Calculations on an added Ni atom in a-Ta2O5 (mean over cells' lowest sites) with r2SCAN+rVV10 on r2SCAN geometries (remark: not checked against measurements; a learned potential made the glass) yield an E(3+/2+) - E_VBM of 0.58 eV, an E(2+/+) - E_VBM of 2.74 eV and an E(+/0) - E_VBM of 3.10 eV.

Calculations on HCHO* → HCO* + H* on Ru(0001) precovered with 2.9 PF3/nm² (1.02 nm² cell) with rev-vdW-DF2 (remark: this method missed its lab check on clean surfaces' barriers; any barrier to entering the layer is left out) yield a saddle-point energy with respect to the gaseous reactant of -1.24 eV.